formula & symmetry & functional & remark & result \\
\hline
Al3 Co1 Nb3 Si2 & P$\bar{6}$2m & r2SCAN meta-GGA & metallic, and in good metals electrons carry most of the heat & electronic thermal conductivity κ$_e$ at 300 K estimated using the Wiedemann-Franz law 14 W/m·K; ratio of bulk modulus to shear modulus 2.04; P-wave velocity V$_P$ 7.04 km/s; transverse wave speed c$_T$ 3.83 km/s; Debye-averaged speed of sound 4.27 km/s; T$_D$ 520 K; minimal lattice thermal conductivity (k$_{min}$) 1.4 W/m·K \\
Pd8 Si1 Zn2 & Immm & r2SCAN meta-GGA & - & perceptual lightness L* 82; CIELAB red-green coordinate a* 0.00; b* 5; CIE 1976 a,b chroma 5 \\
In2 Sn1 Y1 & P4/mmm & r2SCAN meta-GGA & - & absorption cross section per particle volume (C$_{abs}$/V) for a small sphere immersed in water, 400 to 700 nm 12 μm²/μm³; absorption cross section per particle volume (C$_{abs}$/V) for a small sphere immersed in water, 700 to 1350 nm 3.5 μm²/μm³ \\
C3H3N3S3 & P-1 & r²SCAN+rVV10 & - & DOS effective mass m$_d$* of the conduction band 2.3 m₀; conduction-band effective DOS at 300 K 8.6e+19 cm^-3; energy difference between the first and second conduction bands 0.10 eV; hole mass 2.6 m₀; m$_{dh}$* 4.2 m₀; N$_V$ (300 K) 2.2e+20 cm^-3 \\
Br6 K1 Pb1 Sn1 & P$\bar{3}$1c & r²SCAN+rVV10 & - & band center ε_5s − E$_{VBM}$ of occupied Sn states -6.21 eV; tin 5p occupation number per atom 1.7; bromine 4p occupation number per atom 5.4; band center ε_4p − E$_{VBM}$ of occupied Br states -2.64 eV \\
Ac1 Au3 O12 Sc4 & Im$\bar{3}$ & r2SCAN meta-GGA & - & computed minimum vertical gap between the valence and conduction bands 2.25 eV; computed band gap in the presence of spin-orbit coupling 2.08 eV \\
Se1 Ti1 & P$\bar{6}$m2 & r2SCAN meta-GGA & - & ω$_p$ 1.21 eV; root mean square (RMS) electron velocity on the Fermi surface 2.39 ×10⁵ m/s; resistivity–mean free path product (ρλ) 94.5 ×10⁻¹⁶ Ω m²; ω$_p$,min 1.17 eV; ħω_p (max) 1.29 eV; ρ$_{0λ}$ along the best axis 85.9 ×10⁻¹⁶ Ω m² \\
La3Ge2Cl & Immm & r2SCAN meta-GGA & - & fraction of incident sunlight absorbed by an opaque specimen 61 %; visible light transmission (VLT) through a 10 nm film 40 %; hyperbolic bandwidth 0.00 eV; interband ε$_2$ averaged over 800–2500 nm 17 \\
Bi1 In3 S6 & P2$_1$/m & r²SCAN shifted to the HSE06 gap + SOC & - & RI at 589 nm (vibration direction 9° from a) 3.42; 589 nm index of refraction with vibration direction nearly normal to (001) 3.54; b-axis refractive index at 589 nm 3.65 \\
Sc3 Zr8 & C2/m & r2SCAN meta-GGA & - & ω$_p$ 2.99 eV; root mean square (RMS) electron velocity on the Fermi surface 2.30 ×10⁵ m/s; resistivity–mean free path product (ρλ) 13.9 ×10⁻¹⁶ Ω m²; ω$_p$,min 2.85 eV; ħω_p (max) 3.23 eV; ρ$_{0λ}$ along the best axis 12.5 ×10⁻¹⁶ Ω m² \\
Fe2NiPt3 & Cmmm & r2SCAN meta-GGA & - & optical dielectric constant (real part, 633 nm) -2.6; ε″(633 nm) 30 \\
Fe1 Mn1 Zr1 & Imma & r2SCAN meta-GGA & - & computed band-gap energy 0.00 eV \\